First-principles data

Crystal, Symmetry, Method, Average volume per atom [Å^3/atom]
BaCdAs2O7, P-1, r²SCAN, 14.7